Calculated properties

* copper zinc sulfide CuZnS2 (P3m1, trigonal): PBEsol formation energy from the elements -0.5 eV per atom